| Formula | Case | Method | Remark | Result |
|---|---|---|---|---|
| silicon (100) surface in the 2×1 reconstruction with one hydrogen atom at each end of every dimer | etch step (*Si)2(*SiH)Si(CH3) + HCl(g) → (*Si)2SiCl(CH3) + *SiH2 (HCl breaking the Si-Si dimer bond), lateral cell size: 1.18 nm² | RPBE//r²SCAN+rVV10 | r2SCAN+rVV10 missed its lab check on barriers | E<sub>act</sub> (adsorbed reactants → TS) 1.50 eV; transition-state energy minus the sum of the isolated reactant energies 1.56 eV; reverse activation energy 1.47 eV; overall activation barrier ΔE‡ (largest uphill difference between any state and a subsequent one) 1.56 eV |
| clean Si(001)-2×1, strained by +3.0% in its plane, with its top layer of Bi | reaction 2 Bi (top layer) → Bi2(g) + a dimer vacancy (desorption of a group V dimer) at the two atoms of one dimer (bare Bi and bare Bi), 2.51 nm² cell | HSE06-D3(BJ)//r²SCAN+rVV10 | not checked against measurements; for the first to leave a perfect terrace; no saddle was found | activation energy E<sub>a</sub> 5.85 eV |
| α-cristobalite SiO<sub>2</sub>(101) surface with 4.9 single silanols/nm² | etch step (*O)3SnF + H2O(g) → (*O)2SnF(OH)···*OH (H2O adding across the Sn-O back bond; Sn in place of the reacting Si atom), lateral cell size: 1.63 nm² | HSE06-D3(BJ)//r²SCAN+rVV10 with a CCSD(T) cluster correction | r2SCAN+rVV10 missed its lab check on barriers | E<sub>act</sub> (adsorbed reactants → TS) 0.81 eV; transition-state energy minus the sum of the isolated reactant energies -0.06 eV; reverse activation energy 0.48 eV |
| fluorine-passivated Si<sub>0.5</sub>Ge<sub>0.5</sub>(100)-2×1 surface with a single F bonded to every dimer atom | etch step F2(g) → F (on a further Si) + F (on the site's own Si and its neighbour Ge), with the surface's Si-Ge parted (the first reaction of F2 near the Si-Si back bond of (*Ge)(*GeF)(*Si)SiF), at a site with one Si that starts bonded to F at 1.59, Si at 2.35, Ge at 2.39 and Ge at 2.47 Å, 1.22 nm² cell | HSE06-D3(BJ)//r²SCAN+rVV10 | r2SCAN+rVV10 missed its lab check on barriers; another bond may react more easily; one random arrangement of the alloy; the saddle may be that of another motion | E<sub>act</sub> (adsorbed reactants → TS) -0.07 eV; transition-state energy minus the sum of the isolated reactant energies -0.04 eV; reverse activation energy 6.43 eV; overall activation barrier ΔE‡ (largest uphill difference between any state and a subsequent one) 0.02 eV |
| W(110) (clean surface) | reaction PhSH → S* + C6H5* + H* (in which further bonds part too; PhSH = benzenethiol), 1.13 nm² periodic slab model | rev-vdW-DF2//r²SCAN+rVV10 | r2SCAN+rVV10 missed its lab check on barriers; a lower path may exist | surface reaction barrier starting from the adsorbed state 0.37 eV; transition-state level, with the zero of energy at the separated reactants -2.97 eV |
| amorphous HfO2 with 6.7 OH per nm² | reaction WF6 → WF5* + F*, 1.19 nm² cell | r²SCAN+rVV10 | this method missed its lab check on barriers; a higher saddle may lie on the way; includes a rearrangement of the surface; one patch of a glass that a learned potential made; other bonds change too | surface reaction barrier starting from the adsorbed state 0.78 eV |
| amorphous Si<sub>3</sub>N<sub>4</sub> surface with 4.3 NH<sub>2</sub> nm⁻² and 4.3 NH nm⁻² | reaction Hacac → acac* + H* (by O-H scission, opening one of the surface's Si-N bonds; Hacac = acetylacetone (enol)), 1.16 nm² periodic slab model | optB88-vdW//r²SCAN+rVV10 | r2SCAN+rVV10 missed its lab check on barriers; its edge-sharing tetrahedra may be unusually reactive; one patch of a glass that a learned potential made; the slab has a lower form | surface reaction barrier starting from the adsorbed state 0.36 eV; transition-state level, with the zero of energy at the separated reactants -0.49 eV |
| amorphous MoO<sub>3</sub> slab with a surface OH density of 4.1 per nm², modeling the native oxide on molybdenum | reaction Ru(C6H6)(chd) → C12H13Ru* + H* (by C-H scission; Ru(C6H6)(chd) = (benzene)(1,3-cyclohexadiene)ruthenium), 1.46 nm² periodic slab model | r²SCAN+rVV10 | this method missed its lab check on barriers; a lower path may exist; its electronic state is in doubt; one patch of a glass that a learned potential made | surface reaction barrier starting from the adsorbed state 1.62 eV; transition-state level, with the zero of energy at the separated reactants -0.23 eV |
| Pt(111) (clean surface) | reaction BuSH → SBu* + H* (by S-H scission; BuSH = butanethiol), 1.07 nm² periodic slab model | rev-vdW-DF2//r²SCAN+rVV10 | r2SCAN+rVV10 missed its lab check on barriers; its electronic state is in doubt | surface reaction barrier starting from the adsorbed state 0.19 eV; transition-state level, with the zero of energy at the separated reactants -1.48 eV |
| amorphous TiO<sub>2</sub> with 4.1×10¹⁴ OH/cm² | reaction MoO2Cl2 → MoO2Cl* + Cl*, 1.46 nm² periodic slab model | ωB97M-V//r²SCAN+rVV10 | r2SCAN+rVV10 missed its lab check on barriers; one patch of a glass that a learned potential made | surface reaction barrier starting from the adsorbed state 0.40 eV; transition-state level, with the zero of energy at the separated reactants -0.92 eV |
| otherwise pristine InP(001)-2×4 in the mixed-dimer model | reaction CH3* + H* → CH4(g) (recombinative desorption) at the two atoms of one dimer (In-CH3 and P-H), 2.77 nm² simulation cell | ωB97M-V//r²SCAN+rVV10 | r2SCAN+rVV10 missed its lab check on barriers | activation energy E<sub>a</sub> 1.84 eV; ΔE‡_rev (adsorbed products) 2.01 eV |
| F-terminated wurtzite ZnO(10-10) with 11.9 F/nm² | ligand transfer F* + BBr3 → Br* + BFBr2, which hands Br to a top Zn atom (originally bonded to 4 F and 1 O), in-plane supercell area: 1.34 nm2 | HSE06-D3(BJ)//r²SCAN+rVV10 | r2SCAN+rVV10 missed its lab check on barriers; a barrierless path may exist; a higher saddle may lie on the way; much of the barrier may be the way back from a partly reacted state; the barrier may be largely the molecule's release from another site; the surface is metastable, as it has a lower form | E(TS) − E(adsorbed state) 0.65 eV; relative energy of the transition state, with the separated reactants as zero -0.47 eV; barrier for the reverse step, starting from the adsorbed products 2.05 eV; maximum energy climb along the path through desorption, from any state to a later one 1.05 eV |
| hydroxylated hexagonal La2O3(0001), with 10.0 OH per nm² | reaction O-H* + ZrCp(NMe2)3 → O-Zr(C5H5)(NMe2)2* + HNMe2 (first ligand exchange), 1.20 nm² cell | r²SCAN+rVV10 | this method missed its lab check on barriers | barrier height referenced to the adsorbed state 0.27 eV; ΔE‡ measured from the infinitely separated reactants -1.17 eV; ΔE‡_rev (adsorbed products) 0.72 eV; overall barrier height, largest energy difference between any state and a later, higher one, counting desorption 0.54 eV |
| bare Mo(110) | reaction MoO2Br2 → MoO2Br2* (between the inhibitors) at a full inhibitor layer of bis(dimethylamino)dimethylsilane (bound by SiMe2(NMe2)2 → SiC6H17N2* + ½ H2; 2.0 per nm²), 1.54 nm² cell | rev-vdW-DF2//r²SCAN+rVV10 | not checked against measurements; the adsorbed precursor is ionized, so this holds only at about one per cell; the inhibitors move aside, over an unknown barrier; the top may be a constrained point on the way into the layer | surface reaction barrier starting from the adsorbed state 0.34 eV |